Calculated properties

| crystal | system | theory | remark | result |
|---|---|---|---|---|
| o-Hf₀.₅Zr₀.₅O₂(100) on a-SiO₂ | O atom (bonded to 2 Hf at 2.01 to 2.28 Å and 1 Zr at 2.09 Å; 3.2 Å from the defect's centre; 2.9 Å into the orthorhombic Hf0.5Zr0.5O2 from the interface) at an O vacancy (charge -2; 4.5 Å into the orthorhombic Hf0.5Zr0.5O2 from the interface) in a stack | r²SCAN ΔSCF on HSE06 geometries | atoms' shifts narrowly missed their lab check; one small model of the interface; the alloy is an ordered stand-in | chemical shift of the O 1s line relative to its mean in defect-free orthorhombic Hf₀.₅Zr₀.₅O₂ -0.96 eV |
| amorphous 1:3:2 indium-gallium-zinc oxide | O atom (neighbours Zn at 1.83 Å (which has 4 O), Ga at 1.83 Å (4 O), Zn at 1.92 Å (4 O); 2.37 Å from the defect) at an O vacancy with one H 2.6 Å away (charge -1; as H on metal; the missing O was bonded to 1 Ga and 3 Zn; the metals nearest to the vacant site are Ga at 1.5 Å, Zn at 1.7 Å, Zn at 1.8 Å, Zn at 3.0 Å and Ga at 3.3 Å) | LAK ΔSCF on r²SCAN geometries | not checked against measurements; a learned potential made the glass; metals trap two of the electrons, and in HSE06 such forms are almost never as stable as charge +1; without the cell's charged background, about 0.2 eV higher per unit of positive charge | EB(O 1s) − ⟨EB(O 1s, defect-free film)⟩ -0.80 eV |
| amorphous In-Zn-O with In:Zn = 2:1 | O atom (neighbours In at 2.06 Å (which has 5 O), In at 2.09 Å (6 O), In at 2.15 Å (6 O)), defect-free quenched configuration #7 | HSE06 ΔSCF on r²SCAN geometries | not checked against measurements; a learned potential made the glass | EB(O 1s) − ⟨EB(O 1s, defect-free film)⟩ -0.14 eV |
| amorphous In-Ga oxide (In:Ga = 1:2) | O atom (neighbours Ga at 2.02 Å (which has 5 O), Ga at 2.04 Å (5 O), In at 2.17 Å (5 O), In at 2.24 Å (5 O); 2.66 Å from the defect) at an O vacancy holding one H (charge -1; as H on metal; the missing O was bonded to 3 In and 1 Ga; nearest metals Ga at 1.8 Å, In at 2.2 Å, In at 2.4 Å, In at 2.7 Å and Ga at 2.8 Å) | HSE06 ΔSCF on r²SCAN geometries | not checked against measurements; a learned potential made the glass; metals trap two of the electrons, and in HSE06 such forms are almost never as stable as charge +1; includes a lasting rearrangement of the glass; without the cell's charged background, about 0.2 eV higher per unit of positive charge | EB(O 1s) − ⟨EB(O 1s, defect-free film)⟩ 0.44 eV |